Within PBEsol, the (001) surface of Ca8PN4 (space group F-43m) (10.5 Å film) is found to have a mean nearest-neighbor separation of 2.389 angstrom, a film thickness (nucleus to nucleus) of 8.249 angstrom and a minimum atomic pair distance r_min of 2.328 angstrom.